Simulation summary

oxygen vacancy (V_O) in a-In₂O₃, S7 (180-atom structural model) / HISS (remark: a learned potential made the glass; not checked against measurements) / E_C − ε(+2/0) with each charge state at its lowest-energy site: -0.15 eV
N-doped amorphous In-Zn-O (one N_O, In:Zn = 2:1), at an O position whose bonds to In were 2.05, 2.10, 2.20 and 2.34 Å long before the defect was created / DFT-HSE06 (remark: a learned potential made the glass; not checked against measurements, and a related check on crystals missed; a single hole may be bound too weakly; one site in one model) / transition level ε(0/+) measured down from the CBM: -0.47 eV / transition level ε(-/0) measured down from the CBM: -0.10 eV / transition level ε(0/+) measured from the VBM: 2.36 eV / transition level ε(-/0) measured from the VBM: 1.99 eV